compound  space group  system  method  calculated bandgap energy [eV]
(112̄0) rhombohedral ordered Mg₀.₂Cd₀.₂Zn₀.₆Te surface  R3m, rhombohedral  4.4 Å thick  HSE06  3.2